Simulation summary

Nb3B2 [P4/mbm] / r2SCAN, from the optical spectrum / Drude plasma frequency: 4.69 eV
tetragonal BaAgO₂ [P4/mmm, tetragonal], wavelength: 633, thickness: 10 / PBEsol, from the optical spectrum / Drude plasma frequency: 4.27 eV
rhombohedral ScTiN₂ [R-3m, rhombohedral], wavelength: 633, thickness: 10 / r2SCAN, from the optical spectrum / Drude plasma frequency: 5.74 eV
cubic TbOsGa₃ [Pm-3m, cubic] / r2SCAN, from the optical spectrum / Drude plasma frequency: 3.56 eV
trigonal Ca₃N [P-3m1, trigonal] / r2SCAN+rVV10, from the optical spectrum / Drude plasma frequency: 2.66 eV
PrAgSb2 [P4/nmm] / r2SCAN, from the optical spectrum / Drude plasma frequency: 4.51 eV
tetragonal Tb₅Tl₃ [I4/mcm, tetragonal] / r2SCAN, from the optical spectrum / Drude plasma frequency: 1.95 eV
rhombohedral YNi₃ [R-3m, rhombohedral] / r2SCAN, from the optical spectrum / Drude plasma frequency: 2.82 eV